* Ir(C$_2$H$_4$)* → Ir* + C$_2$H$_4$* (IrAl(110), Al/Ir-terminated, precovered with 5.9 AlCl nm⁻²), 1.02 nm² surface supercell: optB88-vdW//rev-vdW-DF2 (remark: the same calculation in rev-vdW-DF2 missed its lab check on clean surfaces' barriers; the layer rearranges into a higher form than its reference, and a lower one may exist; only an estimate, as no saddle converged; the clean surface's value is doubtful) energy of the transition state less that on the clean surface, both relative to the gas -0.83 eV
* Ge(111) with one H bonded to every outermost Ge atom, etch step (*Ge)2GeI2 + I2(g) → (*Ge)GeI3 + *GeI (I2 breaking the Ge-Ge back bond; once the site has reacted with 1 HI), surface unit cell of 1.25 nm²: RPBE//r²SCAN+rVV10 (remark: not checked against measurements; a ligand bridges two atoms, which the equation doesn't show; other bonds change too) reaction energy (from the separated reactants to the product) 0.57 eV
* GaN, O$_\text{N}$-H$_\text{i}$ complex, M$_{tot}$ = 0 μ_B at q = +2, M$_{tot}$ = 1 μ_B at q = +1, metastable state at q = +2: DD-r²SCAN (remark: one charge is never the lowest (negative U); the pair isn't bound at some charges; such values missed their lab check) relaxation energy (charge +2, from the geometry of charge +1) 1.18 eV, Huang Rhys factor (charge +2, from the geometry of charge +1) 43, effective phonon energy (charge +2, along the +2/+1 configuration coordinate) 25 meV, effective phonon energy (charge +1, along the +2/+1 configuration coordinate) 26 meV, emission width at 0 K (hole capture at charge +1) 0.44 eV
* Al$_5$Y$_3$O$_{12}$ garnet, Ni$_\text{Y}$: r²SCAN with HSE06 band edges (remark: such peaks were too low in GaN; this method missed its lab check on levels) emission peak if radiative (electron capture at charge 0) 3.62 eV
* single-layer WS$_2$ with an amorphous HfO$_2$ overlayer, O atom (bonded to 2 Hf at 1.96 Å with an angle of 138°; 3.0 Å from the defect's centre; 1.7 Å into the amorphous HfO2 from the interface) at an O dangling bond (backed by one Hf) with F in place of the O (charge 0; 1.5 Å into the amorphous HfO2 from the interface) in a stack: HSE06 ΔSCF on HSE06+D3(BJ) geometries (remark: atoms' shifts narrowly missed their lab check; one small model of the interface) core-level O 1s binding-energy shift (relative to the mean line inside the amorphous HfO2 without the defect) -0.71 eV
* monoclinic HfO$_2$ [P2$_1$/c, No. 14], La$_\text{Hf}$-Si$_\text{Hf}$ complex, charge 0, spin 1/2, about C1 symmetry, nucleus: La with 7 O at 2.22 to 2.60 Å, part of the defect, 4.41 Å from the atom with the most spin: r²SCAN on HSE06 geometries (remark: a lower, rearranged state exists; the isotropic part lacks core polarization) isotropic ¹³⁹La hyperfine coupling a 44.4 MHz, axial ¹³⁹La hyperfine coupling b (A∥ = a + 2b) 10.8 MHz
* rhombohedral GaInZnO$_4$ [R3m, No. 160], Ba$_\text{In}$, orientationally averaged, ordered configuration, -1 charge state, without scattering by free carriers: HSE06 (partly with r²SCAN force constants) + T-matrix and Boltzmann transport (remark: the same calculation in r2SCAN missed its lab check on dopants that give free carriers; the defect's scattering is probably a little low; the real, disordered material conducts heat much less well) threshold defect concentration (lowering the lattice thermal conductivity at 300 K by 10%) 3.1e+19 cm⁻³, threshold defect concentration (lowering the lattice thermal conductivity at 300 K by 50%) 8.6e+20 cm⁻³
* bare Ag(111), ordered monolayer of the carboxylic acid C3H6O2 (R-COOH → RCOO* + ½ H2, R = ethyl), 4.63 molecules per nm², 1 per cell: BEEF-vdW on rev-vdW-DF2 geometries (remark: not checked against measurements) reaction energy per molecule (from the uncoated surface and the gas, negative if favourable) -0.16 eV, work function of the uncoated surface 4.65 eV
* gas-phase reaction TaBr$_3$Cl$_2$ + HCl → TaBr$_2$Cl$_3$ + HBr: PBE0-D3(BJ)//ωB97X-D3(BJ) (remark: the same calculation in ωB97M-V missed its lab check on activation energies) activation enthalpy at 298 K (from separated reactants, singlet path) 4.9 kJ/mol
* orthorhombic Ni$_2$Si [Pnma, No. 62], freestanding [100]-oriented nanowire, 0.64 nm in diameter,, 15 atoms per unit cell, composition Ni$_{10}$Si$_5$: RPBE on rescaled r²SCAN geometries (remark: not checked against measurements; partly reconstructed from the ideal cut) excess energy over the bulk crystal (0 K) 0.865 eV/atom, excess energy per nominal surface area (0 K) 2.01 J/m²
* unpassivated (110) face of rutile-structured GeO$_2$, ordered monolayer of the amine C6H7N (R-NH2 → RNH2*, R = phenyl), surface density 3.74 molecules per nm², 2 in each cell: rev-vdW-DF2 (remark: this kind of calculation missed its lab check; sensitive to the slab's thickness; such tilts were far too large; not every molecule is bonded to the surface) mean tilt of the tails from the surface normal 40 degrees
* complex of Ta(N(CH$_3$)$_2$)5 with CH$_3$ formed ahead of the gas-phase abstraction Ta(N(CH$_3$)$_2$)5 + CH$_3$ → Ta(CH$_3$NCH$_2$)(N(CH$_3$)$_2$)4 + CH$_4$, spin multiplicity 2: ωB97M-V//ωB97X-D3(BJ) (remark: not checked against measurements) enthalpy at 298 K relative to the separated reactants -6.8 kJ/mol
* reaction MoH2Cp2* → MoH2(cyclo[CCHCHCHCH])(Cp)* + H* on Si-terminated tetragonal MoSi2(112) precovered with 3.0 (Cp) per nm², 1.65 nm² surface supercell: rev-vdW-DF2 (remark: the search may have missed a lower arrangement of the layer) C-H distance in the transition state (breaking bond) 1.26 Å, magnitude of the transition state's imaginary frequency (rigid slab) 155 cm-1, net Bader charge on the adsorbate in the transition state 0.08 e, zero-point correction to the forward barrier -0.10 eV
* a free-standing (001) film of 6 cation layers cut from monoclinic (P21/c) HfO2, 2×1 cell, bare, doped with 1 Si for Hf per 53 Å² cell, dopants in the second cation layer: r²SCAN+rVV10 (remark: not checked against measurements) mean change on doping in the bond vectors of cation layer 1 (counted from the face near the dopants) 0.23 Å, mean change on doping in the bond vectors of cation layer 2 (counted from the face near the dopants) 0.36 Å, mean change on doping in the bond vectors of cation layer 3 (counted from the face near the dopants) 0.18 Å, mean change on doping in the bond vectors of cation layer 4 (counted from the face near the dopants) 0.07 Å, mean change on doping in the bond vectors of cation layer 5 (counted from the face near the dopants) 0.04 Å, mean change on doping in the bond vectors of cation layer 6 (counted from the face near the dopants) 0.03 Å
* amorphous Ga-Zn oxide (Ga:Zn = 1:1), Ga atom (bonded to 4 O; 3.36 Å from the defect) at interstitial H (charge -1; as a hydroxyl; nearest metals Ga at 2.5 Å, Zn at 2.6 Å, Zn at 2.8 Å, Zn at 2.8 Å and Ga at 3.1 Å): DFT-r2SCAN (remark: not checked against measurements; a learned potential made the glass; metals trap two of the electrons; includes a lasting rearrangement of the glass; without the cell's charged background, about 0.2 eV higher per unit of positive charge; with the core hole its sign may differ) initial-state Ga 1s binding-energy shift (relative to its element's mean in the defect-free film) -0.12 eV, initial-state Ga 1s binding-energy shift (relative to the same atom without the defect) -0.20 eV
* Br-covered GaAs(110) at a coverage of 8.9 Br atoms/nm², starting from the clean surface, surface unit cell of 1.35 nm²: HSE06//r²SCAN+rVV10 (remark: a rebuilt layer, which a real surface needn't reach; r2SCAN+rVV10 missed its lab check on level shifts) highest occupied level of the slab's upper half (relative to vacuum) -6.66 eV, lowest unoccupied level of the slab's upper half (relative to vacuum) -4.30 eV
* Mo(110), with half a layer of O in threefold hollows (2×1), then modified (added Cl: 7.2 per nm²), recoil ejection of Cl from the surface, topmost Cl, bonded to 3 Mo atoms of the slab, initial velocity along the outward normal, 1.12 nm² supercell, T = 0 K: r²SCAN molecular dynamics (remark: not checked against measurements) outward kinetic energy left to the Cl once it has escaped (estimated after a recoil of 4.559 eV) 1.41 eV
* amorphous Al2O3 with 7.2 F per nm², ligand transfer F* + HI → I* + HF, which hands I to a top Al atom (originally bonded to 2 O and 2 F), 1.11 nm² cell: r²SCAN+rVV10 (remark: not checked against measurements; one patch of a glass that a learned potential made; the surface is metastable, as it has a lower form) adsorption energy before reaction (negative if bound) -0.58 eV, reaction energy (from the separated reactants to the separated products) 0.37 eV, reaction energy (from the separated reactants to the adsorbed products, before desorption) 0.09 eV, desorption energy of the gaseous product 0.28 eV
* Ge (Fd-3m) with O on 1.56% of the Ge sites (6.8×10²⁰ cm⁻³), periodic array of neutral dopants, at the undoped r2SCAN lattice, site symmetry mm2, no spin-orbit coupling, conduction band edge taken at L: DFT-r2SCAN (remark: not checked against measurements; another form is close in energy, and other methods may prefer it; its carriers are neither clearly free nor bound; the valence band edge is ill-defined) shift on doping of the lowest level into which the valence band edge splits -0.322 eV, spectral weight of the lowest level into which the valence band edge splits 13 %, shift on doping of the second-lowest level into which the valence band edge splits -0.162 eV, spectral weight of the second-lowest level into which the valence band edge splits 29 %, shift on doping of the third-lowest level into which the valence band edge splits -0.054 eV, spectral weight of the third-lowest level into which the valence band edge splits 25 %
* amorphous Ga-Zn oxide (Ga:Zn = 5:1), O atom (bonded to 3 Ga; 2.40 Å from the defect) at an O vacancy (charge +2; the missing O was bonded to 3 Ga; nearest metals Ga at 1.9 Å, Ga at 2.6 Å, Ga at 2.8 Å, Ga at 3.0 Å and Ga at 3.0 Å): HSE06 on r²SCAN geometries (remark: such values missed their lab check; a learned potential made the glass; includes a lasting rearrangement of the glass) quadrupole coupling C_Q of ¹⁷O 3.93 MHz
* non-crystalline Si$_2$N$_2$O with functional groups at areal densities of 1.7 nm⁻² (NH$_2$), 3.4 nm⁻² (OH) and 3.4 nm⁻² (NH), etch step (*NH)2(*O)SiF + H2O(g) → (*NH)2SiF(OH) + *OH (H2O breaking the Si-O back bond), 1.18 nm² cell, at the silicon atom that initially has bonds of 1.59 Å to fluorine, 1.64 Å to oxygen and 1.69 and 1.71 Å to nitrogen and loses the 1.64 Å bond: HSE06-D3(BJ)//r²SCAN+rVV10 (remark: one patch of a glass that a learned potential made; one site of one small amorphous model; the surface is metastable, as it has a lower form) theoretical gap of the thin slab with its surface states (before the step) 5.19 eV, highest occupied level of the slab (before the step, relative to vacuum) -6.20 eV, lowest unoccupied level of the slab (before the step, relative to vacuum) -1.01 eV, theoretical gap of the thin slab with its surface states (at the transition state) 5.10 eV
* beta-Si$_3$N$_4$, C$_\text{N}$-H$_\text{i}$ complex, at the N site with 3 Si neighbors (average distance 1.73 Å), spin moment 0 μB in the +2 charge state and 1 μB in the +1 charge state, with the +1 charge state in a metastable structure: DD-r²SCAN (remark: one charge is never the lowest (negative U); the pair isn't bound at some charges) transition level above valence band (+2/+1) 0.69 eV, transition level below conduction band (+2/+1) 6.26 eV
* Ga-site Al near the a-HfO$_2$/a-InGa$_3$Zn$_2$O$_8$ interface, at a depth of 0.6 Å in amorphous InGa$_3$Zn$_2$O$_8$ from interface 2, 4-fold coordinated by O: DFT-HSE06 (remark: one site in one model; shallow levels aren't counted) stable charge across the gap of amorphous InGa3Zn2O8 0.00 e
* Si(100)-(2×1), with one F on each dimer atom, etch step (*Si)CF3 + F(g) → *Si• + CF4(g) (F• breaking the last C-Si back bond, from the C side; once the site has reacted with 2 F2; C in place of the reacting Si atom), 1.18 nm² cell: rev-vdW-DF2//r²SCAN+rVV10 (remark: not checked against measurements) adsorption energy before reaction (negative if bound) -0.44 eV, reaction energy (from the separated reactants to the separated products) -3.40 eV
* P_Si + H near the HfSiO$_4$/Si(001) interface, 3.2 Å beneath the top (001) surface of Si in contact with HfSiO$_4$, interface 1: DFT-HSE06 (remark: one site in one model; its depth differs with its charge) net spin moment (charge state +1) 1 μB, largest Hirshfeld spin of one atom, on Si (charge state +1) 0.07 μB
* surface reaction CF$_4$_ads → CF$_3$_ads + F_ads on single-crystal Rh(100): RPBE//rev-vdW-DF2 (remark: not checked against measurements) reaction energy (each species adsorbed separately) 0.04 eV
* SiO$_2$(0001) (α-quartz, bare, siloxane termination), reaction NH3 → NH2* + H* (dissociative adsorption), 1.44 nm² surface cell: HSE06-D3(BJ)//r²SCAN+rVV10 with a ωB97M-V cluster correction (remark: not checked against measurements; another bond may react more easily; may be largely strain) reaction energy (from the separated reactants to the product) 1.70 eV
* hexagonal TaB$_2$ [P6/mmm, No. 191], Ti diffusing by the vacancy mechanism, Ta-site substitutional–vacancy pair, vacancy also on the Ta site: DFT-r2SCAN (remark: not checked against measurements; the ideal crystal is unstable in this method; activation energies built on it missed their lab check) migration barrier (within the (001) plane) 6.28 eV, upper bound on the migration barrier (in all three dimensions) 8.49 eV, top of the highest hop in which the guest moves (above the lowest guest-vacancy pair) 5.20 eV
* gaseous MoO2(OMe)2, name: dimethoxodioxomolybdenum: binary-encounter-Bethe (BEB) theory on G0W0 levels//ωB97X-D3(BJ) (remark: not checked against measurements) peak total electron-impact ionization cross section 16.9 Å², electron energy at the peak of the ionization cross section 88 eV
* interstitial O near the interface of SiO2 on Si0.75Ge0.25(001) strained to Si, 2.4 Å into the amorphous SiO2 from interface 1, bonded to 2 Si at charge 0, bonded to 2 Si at charge -2: TASK (remark: one site in one model; shallow levels aren't counted; the defect moves or rebonds away from this site; its depth differs with its charge) stable charge with the Fermi level at the VBM of Si0.75Ge0.25 -1 e, stable charge with the Fermi level at the CBM of Si0.75Ge0.25 -2 e
* parallel heterobilayer of MgCl$_2$ on ZrS$_2$ with AbC BcA stacking, stacking order: bottom → top, anions: uppercase, in-plane lattices: strained to match: HSE06 on r²SCAN+rVV10 geometries (remark: not checked against measurements) theoretical band gap 1.94 eV
* Al(Me-AMD)(C$_2$H$_5$)$_2$ adsorbed on Al/Ru-terminated RuAl(110), Me-amd: N,N'-dimethylacetamidinate: r²SCAN+rVV10//rev-vdW-DF2 (remark: the same calculation in rev-vdW-DF2 missed its lab check; the slab's lower magnetic state isn't used) adsorption energy (negative if bound) -2.80 eV, formation energy (against Al(s), CH4(g), NH3(g) and H2(g)) 4.22 eV